Computed values

InAl3As4 (P1)
functional: hybrid DFT (HSE06)
computed VBM–CBM gap: 1.96 eV

Pt2Cu, (001) film, about 11 Å thick, with Pd for the outermost Pt
functional: hybrid DFT (HSE06)
computed VBM–CBM gap: 0.00 eV

(100) tetragonal Pd₂Sc₂Ca surface (P4/mbm, no. 127), slab thickness = 3.9 Å
functional: hybrid DFT (HSE06)
computed VBM–CBM gap: 0.00 eV

Mn2Bi3 (R-3c)
functional: hybrid DFT (HSE06)
computed VBM–CBM gap: 0.00 eV

orthorhombic GeSbTe (Pnna, no. 52)
functional: rVV10
computed VBM–CBM gap: 0.25 eV

monoclinic Sr₄PSbCl₂ (P2/m, no. 10)
functional: hybrid DFT (HSE06)
computed VBM–CBM gap: 1.63 eV

MnCr₂, thin (0001)-oriented layer, ~12 Å slab cut parallel to the {111} planes of the cubic parent structure
functional: hybrid DFT (HSE06)
computed VBM–CBM gap: 0.00 eV

AuIn3, (100) film, about 10 Å thick, with Ag for the outermost In
functional: HISS+SOC
computed VBM–CBM gap: 0.00 eV

monoclinic Al₂Cu₃Ni (C2/m, no. 12)
functional: DFT (r2SCAN)
computed VBM–CBM gap: 0.00 eV

Ba₃Na₃AsSb₂, thin (101̄0)-oriented layer, ~7 Å thick, indexed on the ordered crystal's axes, outermost Ba replaced by Sr
functional: hybrid DFT (HSE06)
computed VBM–CBM gap: 0.54 eV

(001) orthorhombic InAg₅Au₆ surface (Immm, no. 71), slab thickness = 6.1 Å
functional: hybrid DFT (HSE06)
computed VBM–CBM gap: 0.00 eV

tetragonal Au₂Sr₂Ba₂O (I4/mmm, no. 139)
functional: hybrid DFT (HSE06)
computed VBM–CBM gap: 0.00 eV

(100) tetragonal Mo₅Nb₂Ta surface (I4/mmm, no. 139), slab thickness = 9.0 Å
functional: DFT-PBEsol
computed VBM–CBM gap: 0.00 eV

(101̄0) hexagonal InRh₂Ba surface (P6₃/mmc, no. 194), slab thickness = 4.0 Å
functional: HISS
computed VBM–CBM gap: 0.00 eV

ZrTiAs2Te2 (Imm2), (100) surface, 5.4 Å film
functional: HISS
computed VBM–CBM gap: 0.00 eV

(110) tetragonal Mo₅W₄ surface (I4/mmm, no. 139), slab thickness = 6.7 Å
functional: vdW-DF-C09
computed VBM–CBM gap: 0.00 eV

tetragonal InPd₂Th₂ (P4/mbm, no. 127)
functional: hybrid DFT (HSE06)
computed VBM–CBM gap: 0.00 eV

hexagonal NiSr₂Si₃ (P6̄2m, no. 189)
functional: DFT-PBEsol
computed VBM–CBM gap: 0.00 eV

tetragonal BiAlPt₂Hf₂ (I4̄2d, no. 122)
functional: hybrid DFT (HSE06)
computed VBM–CBM gap: 1.16 eV

ZnCu₂Au, thin (110)-oriented layer, approximately 9 Å in thickness, {101}-oriented with respect to the parent tetragonal axes
functional: DFT (LDA)
computed VBM–CBM gap: 0.00 eV

(010) orthorhombic VTi₂Si₃ surface (Amm2, no. 38), slab thickness = 5.6 Å
functional: DFT (r2SCAN)
computed VBM–CBM gap: 0.00 eV

(101) tetragonal Zn₂Rh₃Mo surface (P4/mmm, no. 123), slab thickness = 5.4 Å
functional: r2SCAN+SOC
computed VBM–CBM gap: 0.00 eV

(001) tetragonal TaHfSi surface (I4/mmm, no. 139), slab thickness = 21.7 Å
functional: DFT (r2SCAN)
computed VBM–CBM gap: 0.00 eV

TiBr2Cl (Ama2)
functional: PBEsol+DMFT
computed VBM–CBM gap: 0.00 eV